DFT results

HSE06 on r²SCAN geometries predicts that an O atom (bonded to 2 Ga and 1 Zn at 1.83 to 1.94 Å) in InGaZnO4 in a low-density amorphous state at 5.24 g/cm³ (defect-free, melt-quenched sample 6) (remark: such values missed their lab check; a learned potential made the glass) has a NQCC C_Q for ¹⁷O of 5.53 MHz.